## surface reaction RuOF4(ads) + AlH3(ads) → AlH3F(ads) + RuOF3(ads) on Ru(0001)
rev-vdW-DF2 results
remark: this method missed its lab check
transition-state energy relative to the separately adsorbed reactants: 0.11 eV

## the reaction (CH3)3CNH2* + O* → (CH3)3CNH* + OH* on Mo(110)
optB88-vdW//rev-vdW-DF2 results
remark: the same calculation in rev-vdW-DF2 missed its lab check; a lower minimum lies just before the saddle
transition-state energy relative to the separately adsorbed reactants: 0.92 eV